Computed values

Si4O5N2/Si(001) interface, O atom (bonded to 2 Si at 1.59 to 1.66 Å with an angle of 149°; 2.7 Å from the defect's centre; 0.7 Å into the amorphous Si4O5N2 from the interface) at a regular Si-Si bond with added F (charge -1; 1.0 Å into the Si from the interface) in a stack; r2SCAN ΔSCF on HSE06 geometries (remark: atoms' shifts narrowly missed their lab check; one small model of the interface; atoms move off their sites; a bond of the stack has broken); ΔBE(O 1s) vs. the interior mean of defect-free amorphous Si4O5N2: -1.73 eV
reaction Hf(NH2)CpCl* + H* → Hf(NH2)(Cp)* + HCl* on Hf/N-terminated HfN(100); rev-vdW-DF2 (remark: this method missed its lab check; freeing the products takes more than this barrier; probably too high; only an estimate, as no saddle converged; a reactant or product has no intact minimum); activation barrier from reactants adsorbed at infinite separation: 2.78 eV
HfZrO4 (Pc), Sc(Hf)–Al(Zr) center, polar orthorhombic phase, Hf and Zr in alternate (001) planes, charge -1, spin 1/2, about C1 symmetry, nucleus: O with 2 Zr at 2.01 to 2.26 Å and 1 Hf at 2.13 Å, 2.63 Å from the atom with the most spin; DD-PBE0 on HSE06 geometries (remark: this charge is never the stable one); ¹⁷O hyperfine coupling (A_xx + A_yy + A_zz)/3: -11.4 MHz; uniaxial hyperfine constant b of the oxygen-17 nucleus (A∥ = a + 2b): -11.1 MHz; ¹⁷O quadrupolar coupling constant C_Q: 1.69 MHz; Voronoi spin population of the atom: 0.063 electrons
non-crystalline HfO2 carrying 6.7 OH per nm² of surface, Sn atom (bonded to 4 Cl, and to 2 O of the surface) of intact adsorbed SnCl4, coverage 0.84 per nm²; r2SCAN on r2SCAN+rVV10 geometries (remark: one small patch, and a learned potential made the glass); ground-state q_Bader(Sn): 2.26 e; Bader atomic charge q(Sn) in the core-hole final state, hole charge counted: 2.46 e; number of electrons gained by the adsorbate on core-hole formation from Bader analysis, which overestimates the charge transfer: 0.24
amorphous GaZnO_x (Ga/Zn = 2/1), O atom (neighbours Ga at 1.80 Å (which has 4 O), Ga at 1.85 Å (4 O), Zn at 1.97 Å (4 O); 2.37 Å from the defect) at an O vacancy (charge +1; the missing O was bonded to 2 Ga and 1 Zn; nearest metals Ga at 1.7 Å, Zn at 2.3 Å, Ga at 3.1 Å, Ga at 3.3 Å and Ga at 3.4 Å); HSE06 on r2SCAN geometries (remark: not checked against measurements; a learned potential made the glass; it may ionize in a larger cell; this form is never the stable one in HSE06); ¹⁷O isotropic hfcc: -100 MHz; smallest-magnitude ¹⁷O A-tensor principal component: -88.0 MHz; ¹⁷O HFC tensor principal value of intermediate magnitude: -89.0 MHz; ¹⁷O hyperfine tensor eigenvalue of greatest magnitude: -123 MHz
anatase TiO2 (I41/amd), vanadium (V, which isn't a vacancy) on Ti's site, net spin 0 μB at charge +1 and 1 μB at charge 0; DD-r2SCAN; generalised configuration coordinate offset ΔQ between the +1 and 0 charge states: 1.95 amu^½ Å; peak atomic displacement for the +1/0 charge-state pair: 0.15 angstrom
Cl on an interfacial Si site (coincidence interface, Si-terminated NiSi2(111) / Ta-terminated WC-type TaN(0001)), one solute atom per 0.88 nm², matched at 7:12 surface cells, rotated by 10.9°, TaN strained by -1% and -1%; DFT (PBEsol) (remark: not checked against measurements; an idealized interface, with no sites tried inside the TaN); min E_seg vs. substitutional solute in bulk NiSi2 (E_seg < 0: segregation favored): -0.93 eV
bulk CoF2 (P42/mnm), etch reaction CoF2(s) + 2 Hhfac(g) → Co(hfac)2(g) + 2 HF(g); rev-vdW-DF2//r2SCAN+rVV10 (remark: only r2SCAN+rVV10 has a lab check's verdict; another spin state is close in energy); overall reaction energy, normalised to the number of atoms removed: 0.81 eV